Calculated properties

Formula & System & Method & Remark & Gallium-71 quadrupolar coupling C_Q [MHz] \\
\hline
amorphous InGaZnO4 & Ga atom (bonded to 5 O; 3.36 Å from the defect) at interstitial H (charge -1; as H on metal; nearest metals In at 1.8 Å, In at 1.8 Å, Ga at 2.7 Å, Ga at 3.1 Å and In at 3.2 Å) & LAK on r²SCAN geometries & such values missed their lab check; a learned potential made the glass; usually not the lowest form at this charge & 19.8 \\